DFT results

According to r²SCAN+rVV10, AlN in the flat-layer P6_3/mmc-type hexagonal structure (planarity imposed), with Be on 8.33% and Hf on 8.33% of cation sites (zero pressure, one Al40Be4Hf4N48 SQS) has an average QTAIM atomic charge of Al of 2.52 e, an average QTAIM atomic charge of Be of 1.75 e, an average QTAIM atomic charge of Hf of 2.35 e and an average QTAIM atomic charge of N of -2.44 e.